Simulation summary

| compound | space group | theory | result | observed |
|---|---|---|---|---|
| NaNO | P-1 | DFT-r2SCAN | volume per atom 11.6 Å³ per atom | - |
| SiSe | Cmcm | r²SCAN+rVV10 | computed electronic band gap 0.00 eV | - |
| tungsten boride (W2B) | I4/mcm, #140 | DFT-r2SCAN | mass density 17.09 g/cm^3; energy above the lowest-energy combination of other phases -13 meV/atom; atomization energy per atom 7.64 eV per atom; Fermi-level density of states 0.54 per eV per atom | density = 17.13 g/cm³ (X-ray density) |
| intermetallic Ce4Rh3 | I-43d, #220 | DFT-r2SCAN | volume per atom 24.1 Å³ per atom | - |
| indium bromide (InBr) | Fm-3m, #225 | r²SCAN, averaged at 300 K | direction-averaged hole mass 0.30 m₀ | - |
| NaAlH4 | I41/a | DFT-HSE06 | optical dielectric constant 3.02; minimum optical phonon frequency at q = 0 121 cm^-1; maximum phonon frequency ω_max at Γ (with NAC) 1810 cm^-1 | - |
| intermetallic Ca2PtIn | Fm-3m, #225 | r²SCAN, for the best-conducting or the mean polarisation | energy ħω_pl of the lowest plasma resonance (highest-conductivity or mean polarisation) 10.92 eV | - |
| intermetallic NaPd | R-3m, #166 | DFT-r2SCAN | E_form -0.05 eV per atom | - |
| potassium magnesium phosphide (KMgP) | P4/nmm, #129 | DFT-HSE06 | computed minimum direct band gap 2.63 eV | - |
| rubidium hafnium fluoride (RbHfF5) | Cmce, #64 | DFT-r2SCAN | optical dielectric constant 2.29; minimum optical phonon frequency at q = 0 35 cm^-1; maximum phonon frequency ω_max at Γ (with NAC) 625 cm^-1 | - |
| Mg3CAs | Pm-3m, #221 | DFT-PBE | E_form -0.06 eV per atom | - |
| Sr3NbAs3O | Pnma, #62 | DFT-HSE06 | computed minimum direct band gap 1.81 eV | - |
| Ge3Si | I-42d, #122 | DFT-r2SCAN | volume per atom 22.1 Å³ per atom | - |
| BaCaBe4As4 | P-3m1 | r²SCAN+rVV10 | volume per atom 18.9 Å³ per atom | - |
| Sr2ScO3Cl | P4/nmm, #129 | r²SCAN+rVV10 | splitting between the top two valence bands at the VBM 0.00 eV; minimum interband spacing to the next-higher band over near-edge electron states 0.03 eV; minimum splitting between the top two valence bands near the VBM 0.00 eV; splitting between the spin-up and spin-down conduction band minima 0.00 eV; magnitude of the exchange splitting of the valence band edge 0.00 eV; average effective mass of the heavier carrier 1.75 m₀ | - |
| intermetallic Ba5In5Bi | P-6m2, #187 | DFT-PBE | volume per atom 37.2 Å³ per atom | - |